We ran PBEsol on Ti2NbCAs2 (P3m1, No. 156) and found that its density of states N(E) averaged over approximately E_F ± 0.4 eV is 0.598 states/eV per atom.
We ran PBE+D3(BJ) on Cd4Te3Se (P-43m) and found that its average volume per atom is 33.5 Å^3/atom.
We ran PBEsol on In4AlAs2P2Sb (C2, No. 5) and found that its formation energy from the elements is -0.22 eV per atom.
We ran PBE on In4PSbAs2 (Pmm2) and found that its formation energy from the elements is -0.20 eV per atom.
We ran PBEsol on Pd4Ni2Sn2Ge (Pm, No. 6) and found that its formation energy from the elements is -0.41 eV per atom.
When a neutral Ag-on-Al antisite (next to 4 Ag and 8 Al) in AgAl3 (Cmmm) (32-atom cell, Ag-rich) is calculated with SCAN (remark: doubtful: it includes the strain energy of another functional's geometry), the formation energy E_f is -0.22 eV.
We ran LDA on a sheet of Bi3SbS2TeSe3 (Cm) (1 layer) (remark: doubtful) and found that its electron affinity (EA) is 5.44 eV.
We ran PBE on MgZnSnO4 (Pmc21) and found that its formation energy from the elements is -1.83 eV per atom.
When the (001) surface plane of CoAl2 (P2/m, No. 10) (6.3 Å film) is calculated with RPBE, the density of states N(E) averaged over approximately E_F ± 0.2 eV is 0.623 states/eV per atom.
We ran PET-OMat-S+D3(BJ) (machine-learned potential) on the point defect Zn_In[0] (5-fold site) in CdZn2In2O6 (R3m, No. 160) (44-atom cell, from the pure elements) and found that its formation energy E_f is 0.83 eV.
When the point defect Hf_Zr[0] in ordered Hf0.75Zr0.25O2 (I-42m, No. 121) (48-atom cell, from the pure elements) is calculated with PBE, the formation energy E_f is -0.07 eV.
We ran PBE on the (0001) surface plane of hexagonal GeO2 (9.6 Å film) and found that its ionization potential (IP) is 8.25 eV.
We ran PBE on a sheet of MoSeTe (P-3m1) (2 layers) and found that its theoretical lowest direct bandgap is 1.238 eV.
When the (110) surface plane of W5Mo2 (C2/m, No. 12) (12.9 Å film) is calculated with PBEsol, the theoretical E_gap is 0.00 eV.
When the (010) surface plane of TiW (Cmmm, No. 65) (9.1 Å film) is calculated with PBEsol, the work function is 4.21 eV.
We ran PBEsol on InGaAl2N4 (I-4) and found that its average volume per atom is 11.8 Å^3/atom.
We ran HSE06@PBE on a free-standing 2D crystal of BiSbTe3 (P2_1/m, No. 11) (1 layer) and found that its ionization potential (IP) is 5.37 eV.
When SbScSe2Te (R3m, No. 160) is calculated with HSE06, the theoretical width of the largest electronic gap close to E_F is 0.756 eV and the theoretical E_gap (HOMO-LUMO) is 0.756 eV.
We ran PET-OMat-S (machine-learned potential) on the (010) surface plane of CoFe (Cmmm, No. 65) (8.0 Å film) and found that its surface energy per unit area is 2.30 J m-2.
When HfZrPt2Se8 (C2/m, No. 12) is calculated with optB88-vdW, the formation energy from the elements is -0.83 eV per atom.
When the point defect F_i[0] in rutile-type ZnF2 (24-atom cell) is calculated with LDA, the net spin magnetization integrated over the cell is 1 Bohr magnetons and the max. atomic spin moment m_s is 0.449 Bohr magnetons.
We ran PET-OMAD-S (machine-learned potential) on HfZr3Se7S (C2) and found that its bulk modulus K is 48 GPa.
We ran PBE on the (010) surface plane of InGaS3 (Cc, No. 9) (13.3 Å film) (remark: doubtful: it includes the strain energy of another functional's geometry) and found that its surface energy per unit area is 0.42 J m-2.
We ran HSE06@PBE on the (010) surface plane of Li4SiGeO6 (Cm, No. 8) (9.5 Å film) and found that its theoretical E_gap is 5.93 eV.